DFT results

When carbon on the oxygen site adjacent to titanium on the zirconium site in m-zirconia (charge +4, at a 3-fold site of O, C1 symmetry, local vibrational mode: the highest of 2, mainly a stretch of O-C) is calculated with HSE06 at r2SCAN's lattice (remark: its lab check passed, but had no case like this; the structure may be metastable in r2SCAN), the mode frequency (harmonic) is 1518 1/cm.

When the band of the O-H stretch of hydrogen-bonded OH bonded to Hf and Si (one mode per cell) at the reacting site after the step O-H* + HfCl4 → O-HfCl3* + HCl on α-quartz SiO2(0001) with 9.7 geminal silanols per nm² (1.4 nm² cell) is calculated with r2SCAN+rVV10 (remark: such values missed their lab check in r2SCAN+rVV10; the product may have lower forms), the harmonic normal-mode frequency is 3271 1/cm and the harmonic band position after H → D exchange is 2386 1/cm.